Fe₈SbAs₂P [Imm2]
functional: DFT-PBEsol
average distance between P and its 9 nearest neighbours: 2.402 angstrom

Zr₄AsP [Imma]
functional: DFT (r2SCAN)
average distance between P and its 9 nearest neighbours: 2.827 angstrom